First-principles data

At the r²SCAN+rVV10 level, monoclinic Cd$_{2}$Al$_{4}$Cr$_{3}$Te$_{12}$ (#12) shows a formation energy of -0.50 eV/atom.
At the r²SCAN+rVV10 level, tetragonal K$_{2}$Pt (#140) shows a bulk modulus K of 26 GPa.
According to r2SCAN, hexagonal BaCuGa (#194) has a V/N of 26.7 A^3/atom.
At the r2SCAN level, orthorhombic Ba$_{5}$IrPtIn (#46) shows a bulk modulus K of 28 GPa.